Computed values

* VZnGa2 (space group I-4m2): DFT-PBEsol volume per atom 14.0 Å3/atom
* Mg₄AgGa₅ (space group P4/mmm, no. 123), (1 0 1) surface plane, t_film = 8.9 Å: r2SCAN-L DOS near EF (about ±0.2 eV) 0.449 states/eV per atom
* MgYNi₂Si₂ (space group P3̄m1, no. 164), (112̄0) surface plane, t_film = 6.0 Å: DFT-r2SCAN E_vac − EF 4.15 eV
* low-temperature orthorhombic La₂NiO₄, Pb substituting for La (Pb_La), doped with 25% lead: DFT-HSE06 total spin moment per cell 2.999 Bohr magnetons, maximum site-projected spin moment 1.470 Bohr magnetons
* Pt4Ni3Ga (space group I4/mmm), (100) surface, 9.6 Å film: PET-OMat-S (machine-learned potential) surface energy per unit area 1.89 J/m²
* Mg₂NiCu (space group Fm3̄m, no. 225), Ir substituting for Cu (Ir_Cu), substitution level 1/8: DFT-PBEsol DOS near EF (about ±0.4 eV) 0.456 states/eV per atom
* ScIn₂AlN₄ (space group R3m, no. 160): MACE-MPA-0 (machine-learned potential) lowest zone-center optical phonon frequency (negative if imaginary) 90.24 1/cm
* SrCu2O2 (space group I41/amd), Se substituting for O, 1 in 20: DFT-HSE06 theoretical largest gap near EF 3.106 eV, theoretical E_gap (HOMO-LUMO) 3.106 eV [expt.: undoped SrCu2O2 (tetragonal, I41/amd): band gap = 3.3 eV (direct)]
* SnPtS₂Te₂ (space group Imm2, no. 44): DFT-r2SCAN unit-cell edge length a 7.666 Å, lattice constant b 7.842 Å, c 10.66 Å, density 6.563 g cm⁻³, mean distance to the closest neighbouring atom 2.561 Å, separation of the closest pair of atoms 2.463 Å
* Cu3AgGa2Al2Te8 (space group C2): DFT-HSE06 volume per atom 28.4 Å3/atom
* RaSrCdSb₂ (space group Cmc2₁, no. 36): DFT-PBEsol volume per atom 35.2 Å3/atom
* Co5Cu3Al2 (space group Pm): DFT-PBEsol DOS near EF (about ±0.4 eV) 1.018 states/eV per atom, spin polarisation in the vicinity of the Fermi level -56.02 %, maximum site-projected spin moment 1.640 Bohr magnetons, enthalpy of mixing ΔH_mix from the R3̄m end members Cu₄Al and Co₄Al 83.31 meV per atom
* TiSi₇C₈ (space group Cm, no. 8), neutral Ti self-interstitial (Tiᵢ), 64-site supercell, all Δμ = 0 relative to the elemental phases: optB88-vdW (remark: doubtful: it includes the strain energy of another functional's geometry) formation energy E_f 4.91 eV
* lutetia (Lu₂O₃) (space group R3̄c, no. 167), (0001) surface plane, t_film = 7.4 Å: DFT-HSE06 mean distance to the closest neighbouring atom 2.112 Å, distance between the top and bottom atomic planes of the slab 5.878 Å, separation of the closest pair of atoms 2.022 Å
* SrLaCu₂Sb₂ (space group P3̄m1, no. 164): DFT (LDA) (remark: doubtful: it includes the strain energy of another functional's geometry) formation energy per atom -0.75 eV per atom
* YMoN3 (space group Pmc21), (110) surface, 12.1 Å film: r2SCAN+D3(BJ) electron affinity (EA) 4.57 eV